Simulation summary

| Crystal | System | Theory | Remark | ZPE correction to Ea,fwd with ordinary hydrogen (protium) [eV] | Change in forward barrier height due to zero-point energy, deuterated [eV] | ZPE(transition state) − ZPE(final state) for hydrogen [eV] | Zero-point correction to the reverse barrier with deuterium [eV] | ΔZPE of reaction for H [eV] | ZPE correction to the reaction energy (D) [eV] |
|---|---|---|---|---|---|---|---|---|---|
| near-interface O vacancy in interface model 3 of SiO2 on Si(001) | 2.0 Å into the amorphous SiO2 from interface 1, total charge 0, reaction: Si-Si + NH3 → Si-NH2 + H-Si | r2SCAN | one path at one site in one model; an end point may not be fully relaxed; may include a change elsewhere in the stack; more than one step, with one saddle converged; the path dips below its end; only H's modes are counted, with one too many at the saddle; not checked against measurements | -0.050 | -0.035 | 0.049 | 0.035 | -0.099 | -0.070 |